We ran LDA on GeSeTe (Immm) (at 4.5 GPa) and found that its V/N is 26 A^3/atom.
We ran r²SCAN on ordered Zr$_{0.5}$Ti$_{0.5}$PdSi (#160) (+1.6% biaxial strain parallel to (11$\bar{2}$0)) and found that its V/N is 18 A^3/atom.